DFT results

Task: estimate the r2SCAN+rVV10 result for MeSH adsorbed on bare Mo(110) (coverage 0.89 per nm², reacted: split into CH3S (on Mo) and H (on Mo), 1 S-H bond opened) (remark: this method missed its lab check; other products may be lower).
Answer: reactive adsorption energy relative to the gas-phase molecule (negative = exothermic) -3.54 eV

Task: estimate the r2SCAN result for an H atom (neighbours Zn at 1.80 Å (which has 3 O), Ga at 1.84 Å (4 O), In at 2.13 Å (5 O); nearest O at 2.54 and 2.66 Å) at an O vacancy holding one H (charge +1; as H on metal; the missing O was bonded to 1 In, 1 Ga and 1 Zn; nearest metals Ga at 1.8 Å, Zn at 1.9 Å, In at 2.2 Å, Zn at 3.2 Å and Ga at 3.2 Å) in amorphous InGaZnO4 quenched at 270 K/ps (remark: such values missed their lab check, which had only other elements; a learned potential made the glass).
Answer: ²H quadrupole coupling constant C_Q -0.037 MHz and electric field gradient asymmetry parameter 0.58

Q: What does r2SCAN on r2SCAN+rVV10 geometries give for 2H-MoSe2 (space group P63/mmc) with As replacing 1% of the Se atoms (3.2×10²⁰ cm⁻³) (layered bulk, periodic dopants (q = 0), undoped r2SCAN+rVV10 cell, w/o SOC) (remark: not checked against measurements)?
A: The impurity scattering potential for holes (rms matrix element times cell volume) at q = 0.44 Å⁻¹ and 0.25 eV from the valence band edge is 130 eV Å³.

Q: What does transition-state theory on r2SCAN+rVV10 give for the reaction Mo(CO)6 → Mo(CO)5* + CO at a full inhibitor layer of methanethiol (bound by MeSH + OH* → CH3S* + H2O; 4.5 per nm²), less one molecule per cell, on a-Al2O3 with a surface OH coverage of 7.2 per nm² (cell footprint 1.11 nm², gas pressure set to 10 Pa) (remark: not checked against measurements; from a constrained structure, not a true saddle; one patch of a glass that a learned potential made; the slab has a lower form; with estimated vibrations)?
A: The log10(net TOF / s⁻¹) at 150 °C, without competing reactions is -21.0, the log10(net TOF / s⁻¹) at 250 °C, without competing reactions is -17.0 and the log10(net TOF / s⁻¹) at 350 °C, without competing reactions is -14.3.

Task: estimate the r2SCAN + Landauer transport result for the (011) twin boundary in MnP-type NiSi with interstitial nitrogen (number of solute atoms per unit GB area = 1.51 nm⁻²) (remark: this method missed its lab check on pure metals' clean boundaries; may not be converged).
Answer: solute-induced increase in specific grain boundary resistance 0.030 fΩ m², RA product 1.87 fΩ m², 1 − T̄ (T̄ = mean electron transmission probability) 51.3 % and specific Landauer conductance (per unit area) 0.2742 ×10¹⁵ S/m²

Task: estimate the RPBE//rev-vdW-DF2 result for the reaction N2H4* + F* → NH2NH* + HF* on Ru(0001) (remark: not checked against measurements).
Answer: surface reaction energy ΔE, each adsorbate in its own cell -0.04 eV

Task: estimate the PBEsol result for the coincidence interface of RuAl(110) with Al-terminated α-Al2O3(0001) (matched at 8:5 surface cells, rotated by 0°, Al2O3 strained by 2.3% and 0.3%) (remark: the same calculation in r2SCAN missed its lab check; an idealized interface; a lower structure may exist; the conductor's atoms have changed the termination; the interface was relaxed in a higher electronic state; its electronic or magnetic state is unsure).
Answer: W_ad 2.11 J m-2

Q: What does HSE06 give for the point defect Ag_i in low quartz (silicon(IV) oxide) (N↑ − N↓ equivalent to 1 μB at q = +2 and 0 μB at q = +1) (remark: such values missed their lab check)?
A: The emission FWHM at 0 K for electron capture in charge state +2 is 0.62 eV.

Q: What does rev-vdW-DF2 give for CH2C(O)CO adsorbed on the Cu(111) surface?
A: The nearest surface Cu distance from adsorbate C is 1.98 Å, the nearest surface Cu distance from adsorbate O is 2.02 Å, the intra-adsorbate C–H bond length is 1.09 Å, the longest C-C bond length in the adsorbate is 1.55 Å and the length of the longest C-O bond within the adsorbed species is 1.28 Å.

Task: estimate the HSE06 result for a H_i-P_Si pair in sinoite (disilicon dinitride oxide) (charge +1, spin 1/2, about C1 symmetry, nucleus: Si with 1 O at 1.61 Å and 3 N at 1.71 to 1.78 Å, 2.88 Å from the atom with the most spin) (remark: this charge is never the stable one; the isotropic part lacks core polarization).
Answer: ²⁹Si Fermi contact term -1.43 MHz and ²⁹Si anisotropic hyperfine parameter b (with A∥ = a + 2b) -0.51 MHz

Task: estimate the r2SCAN result for N in an interstitial position at the (131) twin GB of C54 TiSi2 (one solute atom per 0.73 nm², Miller indices for the setting with short a, intermediate b and long c) (remark: not checked against measurements).
Answer: Δ(2γ_int) per solute atom in the Rice-Wang model, solute at its most stable site on either fracture surface (negative = embrittling) -1.17 eV, ΔW_sep (solute at its lowest-energy fracture-surface site) -0.26 J m-2 and ΔE_seg,surf vs interstitial site in bulk TiSi2, most stable site on either fracture surface, negative if bound -2.17 eV

Task: estimate the scalar-relativistic r2SCAN result for an isolated Cr⁰–Zr⁰ atom pair (unrestricted formalism, lowest electronic state obtained).
Answer: N_α − N_β at R = 0.25 Å 2, N_α − N_β at R = 0.35 Å 4, N_α − N_β at R = 0.4 Å 4, N_α − N_β at R = 0.45 Å 2, N_α − N_β at R = 0.5 Å 0.00 and N_α − N_β at R = 0.6 Å 0.00

Task: estimate the RPBE//r2SCAN+rVV10 result for the etch step *SnF + *O + HF(g) + HF(g) → *SnF-F + *O-H + HF(g) (HF splitting its H-F bond over SnF and O, with a second HF as the proton's relay) on fluorinated rutile SnO2(110), with 4.7 terminal F and 4.7 bridging F per nm² (1.29 nm² cell) (remark: not checked against measurements; a higher saddle may lie on the way; other bonds change too; sensitive to the slab's thickness; the product isn't quite the equation's; the saddle covers only a later part of the step; the saddle covers only part of the step).
Answer: reverse barrier height measured from the adsorbed product state 0.09 eV

Q: What does r2SCAN+rVV10//rev-vdW-DF2 give for atomic H adlayer on Al/Ir-terminated IrAl(110) (cell cross-section 1.02 nm^2) (remark: not checked against measurements)?
A: The adsorbate formation energy averaged over the layer, 15.6 nm⁻², with the chemical potential set by H2(g) is -0.67 eV, the adsorbate formation energy averaged over the layer, 17.6 nm⁻², with the chemical potential set by H2(g) is -0.53 eV, the adsorbate formation energy averaged over the layer, 21.5 nm⁻², with the chemical potential set by H2(g) is -0.31 eV and the adsorbate formation energy averaged over the layer, 23.5 nm⁻², with the chemical potential set by H2(g) is -0.23 eV.

Q: What does LDA give for wurtzite AlN with Be on 6.25% of the cation sites and compensating vacancies on 2.08% of the N sites (stress-free, one quasi-random Al45Be3N47 cell) (remark: the same calculation in r2SCAN+rVV10 missed its lab check)?
A: The ε_∞ perpendicular to c is 4.51 and the ε_zz^∞ (z ∥ c) is 4.76.

Q: What does r2SCAN give for an O atom (bonded to 3 In; 3.62 Å from the defect) at an O vacancy holding one H (charge -1; as H on metal; the missing O was bonded to 3 In; nearest metals In at 1.8 Å, In at 1.9 Å, In at 2.2 Å, In at 3.5 Å and In at 3.5 Å) in In2O3 in the amorphous phase (remark: not checked against measurements; a learned potential made the glass; it may ionize in a larger cell; metals trap two of the electrons, and in HSE06 such forms are almost never as stable as charge +1; without the cell's charged background, about 0.2 eV higher per unit of positive charge; with the core hole its sign may differ)?
A: The initial-state O 1s core-level binding energy shift relative to the O average in the defect-free film is -0.07 eV and the change in the atom's initial-state O 1s binding energy on introducing the defect is 0.01 eV.

Q: What does PBEsol on HSE06 geometries give for the point defect Rh_i in diamond cubic elemental silicon [Fd-3m, #227] (charge 0, spin 1/2, about C2v symmetry, nucleus: Si with 4 Si at 2.35 to 2.36 Å, 4.44 Å from the atom with the most spin, mean of 4 alike) (remark: not a gapped ground state in this method; sensitive to the k-mesh; the isotropic part lacks core polarization)?
A: The ²⁹Si Fermi contact term is -8.79 MHz and the ²⁹Si anisotropic hyperfine parameter b (with A∥ = a + 2b) is -1.46 MHz.

Task: estimate the PBE0-D3(BJ)//ωB97X-D3(BJ) result for the gas-phase dissociative electron attachment e⁻ + InH(OEt) → In(OEt)⁻ + H (remark: not checked against measurements).
Answer: minimum energy thermochemically required for the reaction at 0 K 0.63 eV

Task: estimate the DD-RSH-CAM result for the point defect Ir_Si in 4H-carborundum [P6_3mc, #186] (lattice site of multiplicity 2 and Wyckoff letter b, bonded to 4 C, bond lengths averaging 1.89 Å).
Answer: most positive stable charge 1 e and lowest value of q among the stable charge states -2 e

Q: What does r2SCAN on r2SCAN+rVV10 geometries give for a C atom (in C5H13O2Si; bonded to 3 H and C) of the adsorbed product of the step N-H* + Si(nPr)(OMe)3 → N-Si(nPr)(OMe)2* + MeOH on (0001) face of beta-Si3N4 bearing 6.0 NH2 and 6.0 NH species per square nanometre (θ = 0.67 nm⁻²) (remark: the product may have lower forms)?
A: The ground-state q_Bader(C) is -0.01 e, the atoms-in-molecules (AIM) charge on C with the core vacancy present and its charge counted is -1.10 e and the number of electrons gained by the adsorbate on core-hole formation from Bader analysis, which overestimates the charge transfer is 0.06.

Q: What does transition-state theory on rev-vdW-DF2//r2SCAN+rVV10 give for the reaction Zr(NMe2)4 → C8H23N4Zr* + H* (by C-H scission, on the surface's metal atoms; Zr(NMe2)4 = tetrakis(dimethylamido)zirconium) at a full inhibitor layer of aniline (bound by aniline → C6H6N* + ½ H2; 4.5 per nm²) on bare TiN(100) (1.78 nm² cell, gas at 10 Pa) (remark: not checked against measurements; a higher saddle may lie on the way; an unconfirmed saddle; assumes that the H is carried off; its electronic state is in doubt; with estimated vibrations)?
A: The log10(net TOF / s⁻¹) at 150 °C, without competing reactions is -37.7, the log10(net TOF / s⁻¹) at 250 °C, without competing reactions is -31.9 and the log10(net TOF / s⁻¹) at 350 °C, without competing reactions is -28.0.

Q: What does r2SCAN+rVV10 give for monoclinic (P21/c) ZrO2 where Ga occupies 6.25% of the cation sites and F occupies 3.12% of the anion sites (cell and ions relaxed to zero stress, single Zr30Ga2O62F2 SQS cell)?
A: The average dynamical charge of Ga, Born (transverse) is 3.57 e, the average dynamical charge of Zr, Born (transverse) is 5.26 e, the average dynamical charge of O, Born (transverse) is -2.61 e and the average dynamical charge of F, Born (transverse) is -1.53 e.

Q: What does r2SCAN give for cleavage fracture along a (10-10) sheet of He_i defects in AlN (aluminium nitride) [P6_3mc, #186] (WZ phase, He coverage of the plane 1.62 nm⁻² = 1 per 4 primitive surface cells, cell charge q = 0, interlayer distance at the cut 1.79 Å, both surfaces Al–N terminated)?
A: The energy per unit area to pull the two half-crystals rigidly apart by 0.25 Å is 0.557 J m-2, the energy per unit area to pull the two half-crystals rigidly apart by 0.45 Å is 1.375 J m-2, the energy per unit area to pull the two half-crystals rigidly apart by 0.65 Å is 2.222 J m-2, the energy per unit area to pull the two half-crystals rigidly apart by 0.9 Å is 3.162 J m-2, the energy per unit area to pull the two half-crystals rigidly apart by 1.4 Å is 4.470 J m-2 and the energy per unit area to pull the two half-crystals rigidly apart by 2.2 Å is 5.380 J m-2.

Task: estimate the r2SCAN+rVV10 result for HCOOH adsorbed on bare RuO2(110) (coverage 0.85 per nm², intact) (remark: the slab's magnetism is unchecked; the slab's magnetism is probably much exaggerated; at best metastable, as a reacted form is lower in r2SCAN+rVV10).
Answer: minimum O-Ru distance between adsorbate O and surface Ru 2.12 Å, shortest H-bond donated by the adsorbate (O–H···O, H···acceptor distance) 1.81 Å, maximum adsorption-induced C–O bond length change -0.045 Å, maximum adsorption-induced O–H bond length change 0.022 Å and maximum adsorption-induced C–H bond length change -0.006 Å